According to HSE06+D3(BJ), SbS2H (space group R3m) has a DOS within ~0.2 eV of EF of 0.497 states/eV per atom and a mean magnitude of the group velocity on the Fermi surface of 4.996 10⁵ m/s.
At the HSE06 level, tetragonal Ta-Ru compound TaRu (space group P4/mmm, #123) (pressurized to 8 GPa) shows a DOS within ~0.2 eV of EF of 0.638 states/eV per atom and a mean magnitude of the group velocity on the Fermi surface of 7.891 10⁵ m/s.
At the LDA level, hexagonal chromium nitride (CrN) (space group P6̄m2, #187) shows a DOS within ~0.2 eV of EF of 0.689 states/eV per atom and a mean magnitude of the group velocity on the Fermi surface of 3.349 10⁵ m/s.
According to MS-PBEl, monoclinic silver potassium indium oxide (AgKIn₂O₂) (space group Cm, #8) has a DOS within ~0.2 eV of EF of 0.241 states/eV per atom.
At the HSE06 level, orthorhombic Sr-Ni-Ag compound Sr₂Ni₃Ag₄ (space group Fmmm, #69) shows a DOS within ~0.2 eV of EF of 0.305 states/eV per atom.
According to PBEsol+SOC, tetragonal Rh-Pt-Cu-Ni compound RhPt₂Cu₄Ni (space group I4/mmm, #139) ((001) plane strained biaxially by -1.5%) has a DOS within ~0.2 eV of EF of 1.298 states/eV per atom.
According to PBEsol, rhombohedral Sn₂Cd₃Se₃Te₂ (space group R3̄m, #166) has a DOS within ~0.2 eV of EF of 0.248 states/eV per atom.
According to PBEsol, trigonal barium iridium platinum oxide (BaIrPtO₆) (space group P312, #149) ((0001) plane strained biaxially by -0.5%) has a DOS within ~0.2 eV of EF of 0.703 states/eV per atom, a spin polarization P close to the Fermi level of 7.45 % and a largest on-site spin moment of 0.721 μ_B.
At the MS-PBEl level, trigonal calcium lanthanum palladium arsenide (CaLaPd₂As₂) (space group P3̄m1, #164) (fixed BaLaPd₂As₂ cell) shows a DOS within ~0.2 eV of EF of 0.234 states/eV per atom.
According to HSE06, γ-TiCu (space group P4/nmm, #129) (shear strain of +1.5% between the [001] and [100] directions) has a DOS within ~0.2 eV of EF of 0.436 states/eV per atom, a mean magnitude of the group velocity on the Fermi surface of 4.743 10⁵ m/s, an energy relative to the unstrained structure of 0.907 meV/atom and a τ of 1.241 GPa.
At the WC level, hexagonal zirconium scandium phosphide (ZrScP₄) (space group P6/mmm, #191) shows a DOS within ~0.2 eV of EF of 0.536 states/eV per atom.
According to LDA, SrBa3Au4 (space group P3m1) (on the lattice of SrCa3Au4) has a DOS within ~0.2 eV of EF of 0.679 states/eV per atom.
According to BLYP, HfCuIn (space group P-62m) (+1.5% biaxial strain in the (0001) plane, other dimensions held) has a DOS within ~0.2 eV of EF of 0.463 states/eV per atom, an energy relative to the unstrained structure of 5.754 meV/atom and an average in-plane stress (tensile positive) of 3.086 GPa.
According to MS0, tetragonal Rh-Zn-In compound Rh₃Zn₂In (space group P4/mmm, #123) (remark: doubtful: the cell isn't fully relaxed) has a DOS within ~0.2 eV of EF of 0.347 states/eV per atom.
At the r2SCAN level, hexagonal Au-In-Sn compound Au₆InSn (space group P6̄m2, #187) shows a DOS within ~0.2 eV of EF of 0.322 states/eV per atom.
At the LDA level, cubic Mo-Cr-Zn compound MoCr₄Zn (space group F4̄3m, #216) shows a DOS within ~0.2 eV of EF of 0.454 states/eV per atom.
According to MS-PBEl, RuAg2Cu3 (space group P3m1) has a DOS within ~0.2 eV of EF of 0.553 states/eV per atom and a largest on-site spin moment of 0.819 μ_B.
According to v2-sregTM, tetragonal Pt-Zr compound Pt₈Zr (space group I4/mmm, #139) has a DOS within ~0.2 eV of EF of 0.921 states/eV per atom.
At the MVS level, tetragonal Mo-Ni-Al compound MoNi₅Al₄ (space group P4/mmm, #123) (+1.5% biaxial strain in (001), no Poisson relaxation) shows a DOS within ~0.2 eV of EF of 0.625 states/eV per atom.
According to TPSS, orthorhombic Ta-Mo compound Ta₇Mo (space group Pmmm, #47) has a DOS within ~0.2 eV of EF of 1.086 states/eV per atom.
At the r²SCAN+SOC level, CsCl-type CoSi ((001) plane strained biaxially by -1.5%) shows a DOS within ~0.2 eV of EF of 0.473 states/eV per atom, a largest on-site spin moment of 0.888 μ_B and a magnitude of the largest atomic orbital magnetic moment of 0.015 μ_B.
According to r2SCAN, tetragonal Ag-Hg-Al compound Ag₄Hg₅Al (space group P4/mmm, #123) has a DOS within ~0.2 eV of EF of 0.281 states/eV per atom.
According to SCAN, orthorhombic Ba-Au-Al-Ga compound BaAu₂AlGa (space group Pmm2, #25) has a DOS within ~0.2 eV of EF of 0.547 states/eV per atom.
At the SCAN level, PdNiInSn (space group P4mm) (-3.6% uniaxial strain along [001]) shows a DOS within ~0.2 eV of EF of 0.369 states/eV per atom and a mean magnitude of the group velocity on the Fermi surface of 6.741 10⁵ m/s.
At the r2SCAN level, Nb4Pt5Pd (space group P4/mmm) shows a DOS within ~0.2 eV of EF of 0.642 states/eV per atom.
At the WC level, orthorhombic Fe-In compound FeIn₂ (space group Fddd, #70) (remark: not the ground state) shows a DOS within ~0.2 eV of EF of 0.912 states/eV per atom, a spin polarization P close to the Fermi level of -53.62 % and a largest on-site spin moment of 2.096 μ_B.
At the TM level, tetragonal V-Ru-Mn compound VRuMn₂ (space group P4/mmm, #123) (remark: not the ground state) shows a DOS within ~0.2 eV of EF of 1.014 states/eV per atom, a mean magnitude of the group velocity on the Fermi surface of 3.324 10⁵ m/s, a spin polarization P close to the Fermi level of -17.39 % and a largest on-site spin moment of 2.020 μ_B.
At the r2SCAN level, trigonal hafnium tantalum selenide (HfTaSe₄) (space group P3̄m1, #164) ((0001) plane strained biaxially by +0.5%) shows a DOS within ~0.2 eV of EF of 0.394 states/eV per atom.
According to r²SCAN+D3(BJ), monoclinic TaPCl (space group Cm, #8) ((001) plane strained biaxially by +2%) has a DOS within ~0.2 eV of EF of 0.239 states/eV per atom, an energy relative to the unstrained structure of 6.820 meV/atom and an average in-plane stress (tensile positive) of 2.946 GPa.
According to LAK, VS (space group Pnma) has a DOS within ~0.2 eV of EF of 0.841 states/eV per atom.
At the LDA level, W3Pt (space group Pm-3n) shows a DOS within ~0.2 eV of EF of 0.917 states/eV per atom.
At the OFR2 level, tetragonal Nb-Ni compound Nb₈Ni (space group I4/mmm, #139) shows a DOS within ~0.2 eV of EF of 1.002 states/eV per atom.